Calculated properties

Within r²SCAN+rVV10, TaVIr2 in I4mm (remark: doubtful: it includes the strain energy of another functional's geometry) is found to have an energy relative to the P4/mmm order with 0% unlike pairs of 11.99 meV/atom.